Computed values

r²SCAN+rVV10 predicts that SbAsTe$_3$ [C2/m, monoclinic] has an incompressibility of 26 GPa.

r2SCAN gives Nb$_2$Ba$_5$RbTe$_{10}$ [I422, tetragonal] an incompressibility of 24 GPa.

r2SCAN gives BiPt$_5$Y$_2$ [P$\bar{3}$m1, trigonal] an incompressibility of 126 GPa.

r2SCAN predicts that AuCd$_2$SbS$_4$ [P$\bar{3}$m1, trigonal] has an incompressibility of 58 GPa.

r2SCAN predicts that AgCu$_5$Co$_4$La$_2$ [C2/m, monoclinic] has an incompressibility of 105 GPa.

r2SCAN gives Al$_3$Mn$_4$Ta$_2$C$_3$ [Cmcm, orthorhombic] an incompressibility of 149 GPa.

r2SCAN predicts that OsRe$_2$C [P6$_3$mc, hexagonal] has an incompressibility of 417 GPa.

PBEsol gives Th$_2$Cr$_2$LaN$_6$ [I4/mmm, tetragonal] an incompressibility of 205 GPa.